HfGe3O8 (Cmmm), N substituting for O (site 1 of 3), 6.25% N by HSE06@PBE -> theoretical largest E_g near the Fermi energy 3.467 eV, theoretical energy of the lowest unoccupied state relative to the highest occupied state 3.467 eV, total magnetic moment per cell 1 μB, largest local spin magnetic moment μ_spin 0.323 μB
chalcopyrite MgGeAs2 by r2SCAN+rVV10 -> theoretical E_g 1.24 eV
Li2NbBiO6 (R3), Hf substituting for Bi, 1 in 4 by PBEsol -> energy of substitution -6.71 eV
monoclinic Sb2SeTe2 (Pm), two-dimensional crystal, number of layers: 2 by HSE06@PBE (remark: doubtful) -> electron affinity 4.43 eV